[r2SCAN on HSE06 geometries] wurtzite AlN (space group P63mc), Pd on Al's site, charge +2, spin 1/2, about Cs symmetry, nucleus: Al with 4 N at 1.86 to 1.95 Å, 3.21 Å from the atom with the most spin, mean of 2 alike (remark: the isotropic part lacks core polarization): isotropic ²⁷Al HFCC = 8.94 MHz, b(²⁷Al) = (A∥ − A_iso)/2 = 1.21 MHz
[HSE06] corundum (alumina), complex formed by a F substitutional on O and a Mg substitutional on Al, charge -1, spin 1/2, about C1 symmetry, nucleus: Al with 5 O at 1.83 to 2.04 Å, with the most spin (remark: this charge is never the stable one; the isotropic part lacks core polarization): isotropic ²⁷Al HFCC = 807 MHz, b(²⁷Al) = (A∥ − A_iso)/2 = 28.0 MHz